| compound | system | functional | remark | E − E(monoclinic film) [meV per formula unit] |
|---|---|---|---|---|
| tetragonal (P42/nmc) ZrO2 with Al on 6.25% of the cation sites and compensating vacancies on 1.56% of the O sites | clamped to the polar phase's (111) plane at +3% biaxial strain, in its own lowest orientation, one quasi-random Zr30Al2O63 cell | HSE06 on r2SCAN+rVV10 geometries | the same calculation in r2SCAN+rVV10 missed its lab check; the tetragonal cell is distorted, and is tetragonal only on average | 12.0 |
| aluminum-doped tetragonal HfO2 (space group P42/nmc) with Al on 6.25% of its cation sites and compensating vacancies on 1.56% of its O sites | on a (111) polar-phase template at +3% epitaxial strain, in its own energetically favored orientation, one Hf30Al2O63 quasirandom configuration | DFT-LDA | the same calculation in r2SCAN+rVV10 missed its lab check; the tetragonal cell is distorted, and is tetragonal only on average | 40.1 |
| antipolar orthorhombic (Pbca) Hf0.5Zr0.5O2 with Ga on 6.25% of the cation sites and compensating vacancies on 1.56% of the O sites | clamped to the polar phase's (001) plane at +3% biaxial strain, in its own lowest orientation, one quasi-random Hf15Zr15Ga2O63 cell | r2SCAN meta-GGA | not checked against measurements | 110.6 |
| tetragonal (P42/nmc) Hf0.5Zr0.5O2 doped with 6.25 at.% Si (cation basis) | on a (111) polar-phase template at +3% epitaxial strain, in its own energetically favored orientation, one Hf15Zr15Si2O64 quasirandom configuration | DFT (PBEsol) | the same calculation in r2SCAN+rVV10 missed its lab check; the tetragonal cell is distorted, and is tetragonal only on average | -10.4 |
| tetragonal (P42/nmc) ZrO2 doped with 6.25 at.% Si (cation basis) | on a (111) polar-phase template at +2% epitaxial strain, in its own energetically favored orientation, one Zr30Si2O64 quasirandom configuration | DFT (PBEsol) | the same calculation in r2SCAN+rVV10 missed its lab check; the tetragonal cell is distorted, and is tetragonal only on average | -37.7 |
| Hf0.5Zr0.5O2 (Pca2₁) doped with Ge at 6.25% of the cation sublattice | on a (001) polar-phase template at +3% epitaxial strain, in its own energetically favored orientation, one Hf15Zr15Ge2O64 quasirandom configuration | r2SCAN+rVV10 | not checked against measurements; the best-oriented polar phase is strongly distorted | 56.6 |
| antipolar orthorhombic (Pbca) Hf0.5Zr0.5O2 doped with 6.25 cat.% Al, charge-compensated by oxygen vacancies on 1.56% of the O sites | on a (111) polar-phase template at +3% epitaxial strain, in its own energetically favored orientation, one Hf15Zr15Al2O63 quasirandom configuration | r2SCAN meta-GGA | not checked against measurements | 51.7 |
| tetragonal (P42/nmc) ZrO2 doped with 6.25 at.% Ge (cation basis) | on a (111) polar-phase template at +3% epitaxial strain, in its own energetically favored orientation, one Zr30Ge2O64 quasirandom configuration | DFT (PBEsol) | the same calculation in r2SCAN+rVV10 missed its lab check; the tetragonal cell is distorted, and is tetragonal only on average | 5.0 |
| antipolar orthorhombic (Pbca) HfO2 with Si on 6.25% of the cation sites | clamped to the polar phase's (111) plane at +3% biaxial strain, in its own lowest orientation, one quasi-random Hf30Si2O64 cell | DFT (PBEsol) | not checked against measurements | 89.2 |